Computed values

oxygen vacancy with incorporated nitrogen near the interface of amorphous SiO2 on amorphous InGaZnO4, model 2, within non-crystalline InGaZnO4, 1.3 Å from interface no. 2
functional: HSE06
remark: one site in one model; shallow levels aren't counted; the defect moves or rebonds away from this site; includes a wider rearrangement of the stack; a more oxidized form may be more stable
stable charge with the Fermi level at the VBM of amorphous InGaZnO4: 5 e